- LaPdMnGe2 (I-4m2): WC D(E) averaged from about 0.2 eV below to about 0.2 eV above EF 0.514 states/eV per atom, spin polarization near EF -1.09 %, maximum local spin moment 3.233 μB
- PtNiSe₄ (C2/m), on the lattice of PtNiS4: revTPSS D(E) averaged from about 0.2 eV below to about 0.2 eV above EF 0.442 states/eV per atom
- Al₂N (R3̄m): r²SCAN+D3(BJ) D(E) averaged from about 0.2 eV below to about 0.2 eV above EF 0.160 states/eV per atom
- Nb₂Ta₄Mo₃ (P3̄m1), on the lattice of Nb2W4Mo3: HISS D(E) averaged from about 0.2 eV below to about 0.2 eV above EF 0.732 states/eV per atom
- Li₈Al (I4/mmm), on the lattice of Ag8Al: r²SCAN (remark: doubtful) D(E) averaged from about 0.2 eV below to about 0.2 eV above EF 0.353 states/eV per atom
- CaZnAl₂ (R3̄m): r²SCAN+D3(BJ)+SOC D(E) averaged from about 0.2 eV below to about 0.2 eV above EF 0.379 states/eV per atom, mean carrier speed at the Fermi energy 6.807 10⁵ m/s
- Cu3O (P-31m), at 3 GPa: vdW-DF-C09 D(E) averaged from about 0.2 eV below to about 0.2 eV above EF 0.227 states/eV per atom
- Ra₂Cu₄AsP₃ (Amm2): GGA-PBEsol D(E) averaged from about 0.2 eV below to about 0.2 eV above EF 0.522 states/eV per atom
- IrPt₂Al₃ (Cmmm): HSE D(E) averaged from about 0.2 eV below to about 0.2 eV above EF 0.265 states/eV per atom
- CaCuP (P63/mmc): AM05 (remark: doubtful: the average over energy may be far from the value at the Fermi level itself, and can even change the other way) D(E) averaged from about 0.2 eV below to about 0.2 eV above EF 0.149 states/eV per atom
- D022 NbPd₃, +3.6% shear strain between [110] and [001]: HSE D(E) averaged from about 0.2 eV below to about 0.2 eV above EF 0.336 states/eV per atom, mean carrier speed at the Fermi energy 5.922 10⁵ m/s, ΔE vs. the undeformed cell 7.096 meV/atom, shear stress 4.182 GPa
- MoZn3 (P4/mmm), on the lattice of TaZn3: HSE D(E) averaged from about 0.2 eV below to about 0.2 eV above EF 0.514 states/eV per atom, mean carrier speed at the Fermi energy 4.502 10⁵ m/s
- TaAuAl (P6̄2m): DFT-LDA D(E) averaged from about 0.2 eV below to about 0.2 eV above EF 0.674 states/eV per atom
- Hf₂W₃ (R3̄m): GGA-PBEsol D(E) averaged from about 0.2 eV below to about 0.2 eV above EF 0.910 states/eV per atom, G_Hill 73.99 GPa, Young's modulus E in the Hill approximation 198.8 GPa, second-order elastic constant C11 301.0 GPa, second-order elastic constant C12 160.5 GPa, second-order elastic constant C13 163.2 GPa
- VPd (Pmma), +1.5% uniaxial strain along [100], other dimensions held: r²SCAN D(E) averaged from about 0.2 eV below to about 0.2 eV above EF 1.230 states/eV per atom, mean carrier speed at the Fermi energy 2.846 10⁵ m/s, ΔE vs. the undeformed cell 3.540 meV/atom, axial stress under uniaxial loading (tensile positive) 5.038 GPa
- InBPAs (Pmm2): rev-vdW-DF2 D(E) averaged from about 0.2 eV below to about 0.2 eV above EF 0.094 states/eV per atom